Computed values

InGa3N3As [P3m1] by PBEsol => formation energy -0.14 eV/atom
Ga2PtRh3 [P-3m1] by vdW-DF2 (remark: doubtful: it includes the strain energy of another functional's geometry) => formation energy -0.17 eV/atom